Within PBE, BiFeO3 (R3c) (no spin) (remark: doubtful: it includes the strain energy of another functional's geometry) is found to have a total energy with respect to the ferromagnetically initialised solution of 425.5 meV per Fe atom.